{"compound": "RhPd2Sn", "space_group": "P4/mmm, #123", "system": "at the lattice parameters of RhNi2Sn", "method": "r2SCAN meta-GGA", "average nearest-neighbor distance ⟨d_NN⟩ [Å]": 2.662, "average distance from the Pd site to its 12 nearest neighbors [Å]": 2.678}
{"compound": "TaPt8", "space_group": "I4/mmm, #139", "system": "+1.6% strain along the [100] axis, no transverse cell relaxation", "method": "r2SCAN meta-GGA", "average nearest-neighbor distance ⟨d_NN⟩ [Å]": 2.754, "minimum first-shell coordination distance d_min of Pt [Å]": 2.727, "distance from Pt to its farthest first-shell neighbor [Å]": 2.921}
{"compound": "Ta2O5", "space_group": "Cmmm", "system": "+4.5% shear strain between [001] and [100]", "method": "r2SCAN meta-GGA", "average nearest-neighbor distance ⟨d_NN⟩ [Å]": 1.933, "minimum first-shell coordination distance d_min of O [Å]": 1.899, "distance from O to its farthest first-shell neighbor [Å]": 2.203}
{"compound": "LaO2", "space_group": "I4/mmm, #139", "system": "at the lattice parameters of LaN2", "method": "r2SCAN meta-GGA", "average nearest-neighbor distance ⟨d_NN⟩ [Å]": 2.022, "d_avg (O site to first-shell neighbours) [Å]": 1.965}
{"compound": "In2GeTe", "space_group": "I-42d, #122", "system": "ε_biax = +1.6% in the (001) plane, all other strains zero", "method": "r2SCAN meta-GGA", "average nearest-neighbor distance ⟨d_NN⟩ [Å]": 2.727, "minimum first-shell coordination distance d_min of In [Å]": 2.643, "distance from In to its farthest first-shell neighbor [Å]": 2.977}
{"compound": "Ti2PdNi3Al2", "space_group": "P-4m2, #115", "system": "[001], [100] shear strain component = +1.5%", "method": "r2SCAN meta-GGA", "average nearest-neighbor distance ⟨d_NN⟩ [Å]": 2.527, "minimum first-shell coordination distance d_min of Pd [Å]": 2.571, "distance from Pd to its farthest first-shell neighbor [Å]": 2.630}
{"compound": "stannite copper zinc germanium selenide", "system": "ε_biax = +2% in the (001) plane, all other strains zero", "method": "r2SCAN meta-GGA", "average nearest-neighbor distance ⟨d_NN⟩ [Å]": 2.437, "minimum first-shell coordination distance d_min of Zn [Å]": 2.516, "distance from Zn to its farthest first-shell neighbor [Å]": 2.516}
{"compound": "In4AuSb5", "space_group": "Imm2, #44", "system": "at the lattice parameters of In4GaSb5", "method": "r2SCAN meta-GGA", "average nearest-neighbor distance ⟨d_NN⟩ [Å]": 2.769, "average distance from the Au site to its 4 nearest neighbors [Å]": 2.673}
{"compound": "R-niobium pentoxide", "system": "+2% strain along the [010] axis, no transverse cell relaxation", "method": "r2SCAN meta-GGA", "average nearest-neighbor distance ⟨d_NN⟩ [Å]": 1.865, "minimum first-shell coordination distance d_min of Nb [Å]": 1.775, "distance from Nb to its farthest first-shell neighbor [Å]": 2.206}
{"compound": "CaLaCu2As2", "space_group": "P-3m1, #164", "system": "at the lattice parameters of CaLaPd2As2", "method": "r2SCAN meta-GGA", "average nearest-neighbor distance ⟨d_NN⟩ [Å]": 2.722, "average distance from the Cu site to its 3 nearest neighbors [Å]": 2.493}
{"compound": "HgAl4As4S", "space_group": "R3m, #160", "system": "at the lattice parameters of HgGa4As4S", "method": "r2SCAN meta-GGA", "average nearest-neighbor distance ⟨d_NN⟩ [Å]": 2.425, "average distance from the Al site to its 4 nearest neighbors [Å]": 2.447}
{"compound": "LaYCuZn", "space_group": "F-43m", "system": "on the lattice of LaYAgZn", "method": "r2SCAN meta-GGA", "average nearest-neighbor distance ⟨d_NN⟩ [Å]": 3.208, "average distance from the Cu site to its 8 nearest neighbors [Å]": 3.208}
{"compound": "MgZr2Au3", "space_group": "P4/mmm, #123", "system": "at the lattice parameters of MgTi2Au3", "method": "r2SCAN meta-GGA", "average nearest-neighbor distance ⟨d_NN⟩ [Å]": 2.811, "average distance from the Zr site to its 12 nearest neighbors [Å]": 2.950}
{"compound": "Mo2Si3C5", "space_group": "R3m, #160", "system": "-1.5% strain along the [0001] axis, no transverse cell relaxation", "method": "r2SCAN meta-GGA", "average nearest-neighbor distance ⟨d_NN⟩ [Å]": 1.908, "minimum first-shell coordination distance d_min of Si [Å]": 1.869, "distance from Si to its farthest first-shell neighbor [Å]": 1.924}
{"compound": "CdZn5SSe5", "space_group": "Cm, #8", "system": "[001], [010] shear strain component = +3.6%", "method": "DFT (PBEsol)", "average nearest-neighbor distance ⟨d_NN⟩ [Å]": 2.412, "minimum first-shell coordination distance d_min of S [Å]": 2.317, "distance from S to its farthest first-shell neighbor [Å]": 2.368}
{"compound": "Mg3Ca", "space_group": "I4/mmm, #139", "system": "at the lattice parameters of Mg3Y", "method": "r2SCAN meta-GGA", "average nearest-neighbor distance ⟨d_NN⟩ [Å]": 3.166, "average distance from the Ca site to its 14 nearest neighbors [Å]": 3.405}